| formula | symmetry | case | method | remark | result |
|---|---|---|---|---|---|
| MoSSe | P-6m2, no. 187 | -1.5% [11-20] uniaxial strain | GFN1-xTB (tight binding) | doubtful | direction-averaged hole mass m_h (harmonic mean) 1.488 m₀ |
| SnGeO4 | Cmmm, no. 65 | +1.6% [100] uniaxial strain | GW (G0W0@PBE) | - | calculated minimum direct band gap 1.964 eV |
| SnCl5 | - | sheet | r²SCAN | doubtful: it includes the strain energy of another functional's geometry | enthalpy of formation -0.42 eV per atom |
| Sr3Dy2CoCd4 | P4/mmm | - | PBE | - | volume per atom 28.7 Å³ per atom |
| CrVO3 | R3c, no. 161 | (0001) biaxial strain, ε = +1% | r²SCAN | - | magnetic moment 0.20 μB/atom |
| CuInSn2O6 | Pmm2, no. 25 | +2.4% [001] uniaxial strain | PBEsol | - | unit-cell edge length a 3.414 angstrom; lattice parameter b 7.895 angstrom; unit cell dimension c 5.226 angstrom; ρ_calc 6.033 g/cm3; average nearest-neighbor distance 2.006 angstrom; shortest center-to-vertex distance in the Sn coordination polyhedron 1.962 angstrom |
| RuCo3Si8 | Cmmm, no. 65 | (001) biaxial strain, ε = -1.5% | PBEsol | doubtful | strain energy 4.967 meV per atom |
| CaCdF4 | P4/nmm, no. 129 | - | HSE06@PBE | - | calculated E_g 4.14 eV |
| GaAl2N2P | P21 | - | PBE | - | volume per atom 13.7 Å³ per atom |
| SnSiC2 | P-4m2, no. 115 | (110) biaxial strain, ε = +3% | MACE-MPA-0 (machine-learned potential) | - | volume per atom 13.7 Å³ per atom |
| Sc2AlN3 | P-3m1, no. 164 | - | HSEsol | - | calculated E_g 1.42 eV |
| AlGaPSb | Pm | - | PBEsol | - | direction-averaged hole mass m_h (harmonic mean) 0.292 m₀; Voigt–Reuss–Hill shear modulus 37.80 GPa; Young's modulus E in the Hill approximation 95.23 GPa; ν (Hill average) 0.260; H_V (empirical estimate) 5.708 GPa |